Calculated properties

With r²SCAN with HSE06 band edges, we obtain for a W_Nb center in fergusonite yttrium orthoniobate (in the growth that favours it most) a formation energy with Fermi level in mid gap of -1.04 eV.